Computed values

Ba2FeNbO6 (I4/mmm) by RPBE → atomic volume 14.1 Å³ per atom
Sc2InBiO6 (No. 8) by SevenNet-0 (machine-learned potential) → atomic volume 13.1 Å³ per atom
elpasolite Cs2LiLaBr6 (Fm-3m) by PBE → atomic volume 37.4 Å³ per atom
ordered Hf0.5Zr0.5Se2 (No. 164), +2% (0001) biaxial strain by PET-OMAD-S+D3(BJ) (machine-learned potential) → atomic volume 23.2 Å³ per atom